Calculated properties

an individual rhenium atom on otherwise adsorbate-free NiSi(010) (Pnma indexing, smallest lattice constant b) was studied in r²SCAN+rVV10 (remark: the thin slab distorts; the surface is metastable, as it has a lower form), where its shortest interatomic distance to Si at the top of the lowest hopping barrier equals 2.29 Å, its Δz from the clean surface's topmost atom, at the saddle point of the hop with the lowest activation energy equals 1.38 Å, its atoms-in-molecules (AIM) charge at the saddle point of the minimum-barrier hop equals -0.66 e and its magnitude of the adatom's Hirshfeld magnetic moment (spin only) at the easiest hop's transition state equals 2.78 μB.